Computed values

With GGA-PBE, we obtain for rutile magnesium fluoride (P4₂/mnm, tetragonal) a cell parameter a of 4.684 Å, a cell parameter along the c axis of 3.084 Å, a volumetric mass density of 3.057 g cm⁻³, a mean nearest-neighbour distance of 2.010 Å and a closest atom–atom distance of 2.010 Å. Experimentally, it has a = 4.621 Å (tetragonal) and a density of 3.15 g/cm³ (sellaite, 298 K).
Calculations on Sn substituting for P (site 2 of 3) in Pt₄P₇Sb (R3, rhombohedral) (with 14.3% tin) with GGA-PBEsol yield a cell parameter a of 8.338 Å, a cell parameter along the c axis of 10.09 Å, a mean dopant-site bond length (CN = 4) of 2.569 Å and a relative variation of the volume per atom of 5.532 %.
Calculations on Ag₂CoSn (P4/nmm, tetragonal) with GGA-PBEsol yield a cell parameter a of 4.077 Å, a cell parameter along the c axis of 7.693 Å, a volumetric mass density of 10.22 g cm⁻³, a mean nearest-neighbour distance of 2.687 Å and a closest atom–atom distance of 2.574 Å.
Calculations on TiTaAl₂ (Pmmm, orthorhombic) with GGA-PBEsol yield a cell parameter a of 2.813 Å, a cell length b of 4.062 Å, a cell parameter along the c axis of 5.614 Å, a volumetric mass density of 7.321 g cm⁻³, a mean nearest-neighbour distance of 2.797 Å and a closest atom–atom distance of 2.788 Å.
With rev-vdW-DF2, we obtain for Fe substituting for Ti (next to 3 Se and 3 Te) in Ti₂SSe₂Te (P3m1, trigonal) (1 of 8 replaced) (remark: doubtful) a cell parameter a of 3.439 Å, a cell parameter along the c axis of 12.84 Å, a mean dopant-site bond length (CN = 6) of 2.541 Å and a relative variation of the volume per atom of -2.600 %.
Calculations on zirconium titanate (ZrTiO₄) (I4̄m2, tetragonal) with GGA-PBEsol yield a cell parameter a of 3.887 Å, a cell parameter along the c axis of 10.15 Å, a volumetric mass density of 4.400 g cm⁻³, a mean nearest-neighbour distance of 1.980 Å and a closest atom–atom distance of 1.966 Å. Measurements on ZrTiO4 (orthorhombic, Pbcn) find a density of 5.15 g/cm³ (theoretical density from unit cell).
Calculations on Au substituting for Cu in KCuF3 (Pm-3m) (25% Au) with GGA-PBEsol yield a cell parameter a of 4.102 Å, a mean dopant-site bond length (CN = 6) of 2.188 Å and a relative variation of the volume per atom of 8.288 %.
Calculations on CoAl₄ (R3̄m, rhombohedral) with GGA-PBE yield a cell parameter a of 2.809 Å and a cell parameter along the c axis of 32.53 Å.
With PBE+D3(BJ), we obtain for Sb substituting for W in WMoSe₂Te₂ (P3m1, trigonal) (1 of 4 replaced) a cell parameter a of 3.434 Å, a cell parameter along the c axis of 13.21 Å, a mean dopant-site bond length (CN = 6) of 2.848 Å and a relative variation of the volume per atom of 3.294 %.
With PBE+D3(BJ), we obtain for HfSn₃Se₈ (P3̄m1, trigonal) a cell parameter a of 7.630 Å, a cell parameter along the c axis of 6.027 Å, a volumetric mass density of 6.374 g cm⁻³, a mean nearest-neighbour distance of 2.700 Å and an average interlayer distance d of 6.027 Å.
Calculations on an isolated sheet of InAlSeTe with GGA-PBEsol yield a cell parameter a of 3.988 Å, a mean nearest-neighbour distance of 2.619 Å, a vertical height h between the lowest and highest atoms of 5.238 Å and an average nearest-neighbor distance around Al (CN = 4) of 2.559 Å.
With r²SCAN, we obtain for Ta substituting for Nb in NbVN₂ (P6̄m2, hexagonal) (with 11.1% tantalum) a cell parameter a of 2.857 Å, a cell parameter along the c axis of 5.520 Å, a mean dopant-site bond length (CN = 6) of 2.196 Å and a relative variation of the volume per atom of 0.015 %.